formula	functional	remark	result
Ni(111) on Ta3N5(011) (pseudobrookite structure)	r²SCAN+rVV10 with HSE06 band edges	-	n-SBH 0.19 eV
Ta5Si3/4H-SiC(000-1) stack	r²SCAN with HSE06 band edges	this method failed its lab check	n-SBH 1.57 eV; p-SBH 1.57 eV
InPO4(011) contacted by ZrMo2(100)	r²SCAN+rVV10 with HSE06 band edges	this method failed a lab check: a barrier's change between two metals on one substrate	n-SBH 0.74 eV; p-SBH 3.79 eV
RuSi(110) contacted by Tc(0001)	r²SCAN+rVV10 with HSE06 band edges	this method failed a lab check: a barrier's change between two metals on one substrate	n-SBH 0.44 eV; p-SBH 0.26 eV
Nb2Se3/GaN(10-10) stack	r²SCAN with HSE06 band edges	this method failed its lab check	n-SBH 1.11 eV; p-SBH 2.04 eV
Gd3Si5 on AlAs(001)	r²SCAN with HSE06 band edges	this method failed a lab check: a barrier's change between two contacts on one III–V crystal; this method failed a lab check: a barrier's change between two nitrides or other such compounds on Si or Ge; 4f levels left out	n-SBH 0.32 eV; p-SBH 1.67 eV
ScSi/Si(001) stack, with interfacial Pt	r²SCAN with HSE06 band edges	this method failed its lab check	n-SBH 0.51 eV; p-SBH 0.61 eV
Pm-3m Ni3Si(111) on P63/mmc MnTe(0001)	r²SCAN+rVV10 with HSE06 band edges	this method failed a lab check: a barrier's change between two metals on one substrate	n-SBH 0.97 eV; p-SBH 0.10 eV